Calculated properties

LAK run on LiSbS₂ (#166), +2% uniaxial strain along [11-20], other dimensions held finished: computed smallest direct gap = 1.443 eV
r2SCAN+D3(BJ) run on SnZrS₂Se₂ (#8), +1.2% biaxial strain in the (100) plane finished: energy relative to the unstrained cell = 2.806 meV/atom, mean in-plane stress, positive in tension = 1.506 GPa
r2SCAN run on InAlGa2O6 (Cm), +2.4% uniaxial strain along [100] finished: energy relative to the unstrained cell = 3.393 meV/atom, uniaxial stress, positive in tension = 1.237 GPa
PBEsol run on SnMgN₂ (#156), at 5 GPa (remark: without LO-TO splitting) finished: highest zone-center phonon frequency = 678 cm⁻¹